Computed values

At the vdW-DF-C09 level, La2GeCl2 (space group R-3m) shows a ΔHf of -1.87 eV/atom. At the MACE-MPA-0 (machine-learned potential) level, Pt2AuAl (space group P4/mmm) shows a ΔHf of -0.62 eV/atom. At the HSE06 level, MgHgZn2S3Se (space group Cm) shows a ΔHf of -0.91 eV/atom. According to r2SCAN+D3(BJ)-ATM, In7AlSb8 (space group Amm2) (remark: doubtful: it includes the strain energy of another functional's geometry) has a ΔHf of -0.21 eV/atom. According to PET-OMat-S (machine-learned potential), Nb4Ge4BiSb3 (space group I4mm) has a ΔHf of -0.27 eV/atom. According to rev-vdW-DF2, Sn2Sc2Te5 (space group P-3m1) has a ΔHf of -0.77 eV/atom. According to MACE-MPA-0 (machine-learned potential), Pd2PtNi3 (space group R-3m) has a ΔHf of 0.01 eV/atom. At the HSE06 level, MgSnPBi (space group I2_12_12_1) shows a ΔHf of -0.17 eV/atom. At the r2SCAN level, Zr7TaSi8 (space group Cm) shows a ΔHf of -0.91 eV/atom. At the MACE-MPA-0 (machine-learned potential) level, Sn4Se5S (space group C2/m) shows a ΔHf of -0.34 eV/atom. According to r2SCAN+D3(BJ)+SOC, La5Cd2Sn (space group I4/mcm) has a ΔHf of -0.45 eV/atom. According to SG4, Au6Pt5 (space group Immm) (remark: doubtful: it includes the strain energy of another functional's geometry) has a ΔHf of 0.17 eV/atom.